Formula  Space group  Case  Theory  Remark  Result  lab value
Ga2Al2NP3  R3m  -  r²SCAN+D3(BJ)  -  electron effective mass 0.16 electron masses  -
anatase-type ZrO2  I41/amd  (110) surface, 5.7 Å film  MACE-MPA-0 (machine-learned potential)  -  surface energy 1.21 J/m²  ZrO2 (amorphous): mean surface energy 0.7 J/m² (surface enthalpy, derived from experimental data)
BaSr2TiAl2O9  P-3m1  -  r2SCAN meta-GGA  -  formation energy -3.07 eV per atom  -
cupric oxide  I4/m  (100) facet, slab thickness = 10.3 Å  GGA-PBEsol  -  work function 4.81 eV  CuO (tenorite, C2/c): work function 5.3 eV
ordered Zr0.75Ti0.25Te3  Cm  -  DFT-LDA  -  density of states within about 0.4 eV of the Fermi level 0.345 states/eV per atom  -
ordered Hg0.125Zn0.875S0.875Te0.125  Pm  neutral Zn monovacancy (VZn) (site 1 of 7), 32-atom simulation cell  DFT-LDA  doubtful  net spin moment of the cell 0.000 μB  -
ordered CdSe0.25S0.75  Amm2  -  GGA-PBEsol  -  density 4.809 g/cm³; mean distance to the nearest neighbour 2.523 Å; lattice constant a 4.196 Å; lattice constant b 10.06 Å; lattice constant c 10.22 Å; mean distance from Se to its 4 nearest neighbours 2.622 Å  -
ordered Sn0.4Ge0.6Se0.2Te0.8  Imm2  (100) facet, slab thickness = 4.2 Å  GGA-PBEsol  -  ionization energy 4.31 eV  -
Mg2ZnN2  C2/m  (100) surface, 9.3 Å film  r2SCAN meta-GGA  -  electron affinity 3.41 eV  -
Zr2VCN2  P3m1  neutral C vacancy, 24-atom cell  r2SCAN meta-GGA  doubtful  mean outward shift of the defect site's first shell of neighbours 0.112 Å; largest shift of a host atom 0.184 Å  -
Ga2AlN3  Cc  neutral Ga monovacancy (VGa) (site 1 of 2), 36-atom cell, chemical potentials of the pure elements  r2SCAN meta-GGA  -  formation energy 7.48 eV  -
W2Cr2CN3  P-6m2  Mo replacing W (MoW), with 25% molybdenum  r2SCAN meta-GGA  -  lattice constant a 2.790 Å; lattice constant c 10.90 Å; mean distance from the doped site to its 6 nearest neighbours 2.169 Å; change in volume per atom -0.284 %  -
HfNbCN  P4mm  -  vdW-DF3-opt2  -  density of states within about 0.4 eV of the Fermi level 0.352 states/eV per atom  -
FrAgGeF6  P312  neutral Ag interstitial, 27-atom cell  TASK  -  net spin moment of the cell 0.998 μB; largest spin moment on one atom 0.299 μB  -
Sc2RuZn2  I4/mmm  -  HSE12s  doubtful  density of states within about 0.2 eV of the Fermi level 0.250 states/eV per atom  -
Mg9Si5  P63/m  -  TM  -  formation energy -0.14 eV per atom  -